## aqueous cleavage of the Si-O bond of Si(OH)3-OB(OH)3⁻ (a cluster model of borosilicate glass) by F⁻ with NH4⁺, associative reaction path, 1 M etchant as a preformed complex, 3 added explicit waters
r²SCAN-D4/SMD//B3LYP-D4 results
remark: this method missed its lab check; in ωB97M-V/SMD it lies below a neighboring minimum, so is no barrier from that side
G<sub>rel</sub> of the 2nd TS (H transfer, 25 °C, reference: reactants at infinite separation): 25.3 kJ/mol

## aqueous reaction Si(NHSiH<sub>3</sub>)<sub>2</sub>(NH<sub>2</sub>)-NHSiH<sub>3</sub> + HF<sub>2</sub>⁻ (Si–N scission, SiN_x cluster model), associative pathway, 3 additional explicit waters, etchant concentration 1 mol/L
r²SCAN-D4/SMD//B3LYP-D4 results
remark: this method missed its lab check; in ωB97M-V/SMD it lies below a neighboring minimum, so is no barrier from that side
Gibbs free energy change from the isolated reactants to the second transition state (involving 2 H transfers) at 25 °C: 23.6 kJ/mol